Calculated properties

At the DFT (r2SCAN) level, a Ga atom (bonded to 5 O; to 4 O without the defect; 2.39 Å from the defect) at interstitial H (charge -1; as a hydroxyl; nearest metals Ga at 2.4 Å, Ga at 2.5 Å, Ga at 2.8 Å, Ga at 3.0 Å and Ga at 3.0 Å) in Ga<sub>2</sub>O<sub>3</sub> in the amorphous state (remark: not checked against measurements; a learned potential made the glass; metals trap two of the electrons; includes a lasting rearrangement of the glass; without the cell's charged background, about 0.2 eV higher per unit of positive charge; with the core hole its sign may differ) shows an initial-state Ga 1s core-level shift (CLS) from the mean Ga binding energy in the defect-free film of -0.24 eV and an initial-state gallium 1s core-electron binding energy minus that of the same atom without the defect of -0.41 eV. According to binary-encounter-Bethe (BEB) theory on G0W0 levels//ωB97X-D3(BJ), gaseous Al(O)H (name: hydridooxoaluminium) (remark: this method missed its lab check) has a maximum total electron-impact ionization cross section of 5.72 Å². At the r2SCAN-D4//ωB97X-D3(BJ) level, the gas-phase ligand exchange Cu(P(CH3)3)(acac) + Si2H6 → CuH(P(CH3)3) + CH3C(O)CHC(CH3)OSiH2SiH3 (acac: acetylacetonate) (remark: not checked against measurements) shows a reaction enthalpy ΔH<sub>r</sub> (298 K) of 102.4 kJ mol⁻¹. According to r2SCAN+rVV10, the removal of one surface atom as SiF2(g) on Si(111), with one F on each top Si atom, after adsorbing 10.4 F per nm² (1.15 nm² cell) (remark: not checked against measurements; a rebuilt layer, which a real surface needn't reach; an upper bound) has an E<sub>removal</sub> (easiest site found, any ligands from the surface) of 1.96 eV. According to HSE06-D3(BJ)//r2SCAN+rVV10, the etch step *AlCl + HF(g) → *AlCl-F + H (on 1 O) (HF splitting its H-F bond) on chlorinated α-Al<sub>2</sub>O<sub>3</sub>(0001) surface with 5.1 terminal Cl/nm² and 5.1 bridging OH/nm² (simulation box with 1.37 nm² in-plane area) (remark: not checked against measurements) has an adsorption energy of the pre-reaction complex (negative if exothermic) of -0.43 eV, an energy change on forming the product from the separated reactants of -0.28 eV and an energy of the same dissociation from the separated reactants to its lowest product found, which may be bonded otherwise than in the equation of -0.56 eV. According to DFT (r2SCAN), N trapped at a vacancy of W in WC in P-6m2 (N next to 5 W and 1 C, host C displaced off the lattice sites) has a N vibrational energy ħω (lowest of three modes, frozen host lattice) of 67 meV, a N LVM energy (middle of 3 modes, fixed host) of 69 meV and a highest N vibrational frequency ħω in the rigid-lattice approximation of 71 meV. According to r2SCAN+rVV10, the band of the Mo-Cl stretch of Cl bonded to Mo (one mode per cell) at the reacting site after the step MoO2Cl2 → MoO2Cl* + Cl* on adsorbate-free monoclinic ZrO<sub>2</sub>(-111) (computational cell 1.3 nm² in area) (remark: the product may have lower forms) has an average length of the stretching bonds of 2.255 angstrom, a bond-parallel Cartesian force constant k<sub>∥</sub> between the two bonded atoms of 14.6 eV/Å² and a proportion of the band due to the named motion of 70 %. At the transition-state theory on r2SCAN+rVV10 level, a single Mg adatom on monolayer WSe2 (remark: this method missed its lab check on barriers; only a scale, as the barrier is under 3 kT) shows an adatom hop rate per path along the easy diffusion direction at 25 °C of 9.2e+11 s⁻¹, an adatom hop rate per path along the easy diffusion direction at 100 °C of 1.2e+12 s⁻¹, an adatom hop rate per path along the easy diffusion direction at 250 °C of 1.7e+12 s⁻¹ and an adatom hop rate per path along the easy diffusion direction at 400 °C of 2e+12 s⁻¹. According to HSE06 on r2SCAN geometries, an In atom (bonded to 5 O; to 6 O without the defect; 2.25 Å from the defect) at an O vacancy (charge 0; the missing O was bonded to 2 In and 1 Ga; nearest metals Ga at 1.6 Å, In at 2.0 Å, In at 2.3 Å, In at 3.6 Å and In at 3.7 Å) in amorphous indium gallium oxide with an atomic In:Ga ratio of 1:1 (remark: such values missed their lab check, which had only other elements; a learned potential made the glass) has a ¹¹⁵In NMR quadrupolar coupling parameter C_Q of -340 MHz. According to r2SCAN+rVV10//rev-vdW-DF2, CoI<sub>2</sub> adsorbed on the Co/Si termination of CoSi<sub>2</sub>(110) (remark: the same calculation in rev-vdW-DF2 missed its lab check on binding energies) has a ΔG<sub>ads</sub> (harmonic approximation, 200 °C, 10 Pa) of -2.02 eV, a ΔG<sub>ads</sub> (harmonic approximation, 300 °C, 10 Pa) of -1.74 eV and a ΔG<sub>ads</sub> (harmonic approximation, 400 °C, 10 Pa) of -1.46 eV. According to hybrid DFT (HSE06), Cr at an interstitial site in Al<sub>7</sub>BN<sub>8</sub> in Cm, #8 (ordered alloy, chemical potentials referenced to the elemental phases) (remark: a lower state may be missing; a hybrid suits this metal reservoir poorly; not checked against measurements) has a defect formation energy at mid-gap of 3.19 eV, a defect charge state q (E<sub>F</sub> at midgap) of 1 e, an E<sub>f</sub>(q = +3, E<sub>F</sub> = E<sub>VBM</sub>) of -3.54 eV, an E<sub>f</sub>(q = +1, E<sub>F</sub> = E<sub>VBM</sub>) of 0.67 eV, an E<sub>f</sub>(q = 0, E<sub>F</sub> = E<sub>VBM</sub>) of 3.88 eV and an E<sub>f</sub>(q = -1, E<sub>F</sub> = E<sub>VBM</sub>) of 7.47 eV. According to r2SCAN+rVV10, polar orthorhombic (Pca21) HfO2 with Al on 6.25% of the cation sites and Nb on 6.25% of the cation sites ((001) film at -2% biaxial strain, one quasi-random Hf28Al2Nb2O64 cell, uniform polarization reversal with the polar and spacer layers swapping roles) (remark: this method missed its lab check; real films switch at far lower fields) has an E<sub>c</sub>,int from the path's maximum slope, forward direction of 17.8 MV/cm and an intrinsic coercive field from the maximum slope of the switching path, backward of 16.6 MV/cm. According to PBEsol on r2SCAN geometries, vacancy-assisted Pt migration in vanadium(III) nitride in P-6m2, #187 (substitutional on the N site, paired with V_N) (remark: not checked against measurements; an upper bound; activation energies built on it missed their lab check) has a migration energy for three-dimensional diffusion of 3.64 eV and a highest transition-state energy among the impurity hops, referenced to the ground-state impurity–vacancy complex of 1.41 eV. According to harmonic transition-state theory on r2SCAN+rVV10//rev-vdW-DF2, SiCl<sub>3</sub>OH* → SiCl<sub>2</sub>OH* + Cl* on O-precovered, Si-terminated Mo<sub>3</sub>Si(110) (11.8 O/nm²) (slab area 1.35 × 10⁻¹⁴ cm² per cell) (remark: the same calculation in rev-vdW-DF2 missed its lab check on clean surfaces' barriers; the surface itself rearranges; it may split as it lands; the layer has a lower arrangement that the search missed) has a log10(k<sub>f</sub>/s⁻¹) at 200 °C of -0.2, a log10(k<sub>f</sub>/s⁻¹) at 300 °C of 2.1 and a log10(k<sub>f</sub>/s⁻¹) at 400 °C of 3.8. According to ωB97X-D3(BJ), the gas-phase ligand-exchange reaction AlH(CH<sub>3</sub>)Cl + SiH<sub>4</sub> → AlH<sub>2</sub>Cl + SiH<sub>3</sub>CH<sub>3</sub> has a ΔS of reaction at 1 bar and 298 K of -4.4 J/(mol K) and a ΣZPE(products) − ΣZPE(reactants) of 2.0 kJ mol⁻¹. According to DFT (r2SCAN), an O atom (bonded to 2 Ga and 2 Zn; 3.22 Å from the defect) at an O vacancy holding one H (charge -1; as H on metal; the missing O was bonded to 2 Ga and 1 Zn; nearest metals Ga at 1.5 Å, Ga at 1.6 Å, Zn at 2.0 Å, Ga at 3.5 Å and Zn at 3.5 Å) in amorphous In-Ga-Zn-O (In:Ga:Zn = 1:3:2) (remark: not checked against measurements; a learned potential made the glass; metals trap two of the electrons, and in HSE06 such forms are almost never as stable as charge +1; without the cell's charged background, about 0.2 eV higher per unit of positive charge; with the core hole its sign may differ) has an initial-state O 1s core-level shift (CLS) from the mean O binding energy in the defect-free film of 0.24 eV and an initial-state oxygen 1s core-electron binding energy minus that of the same atom without the defect of -0.22 eV.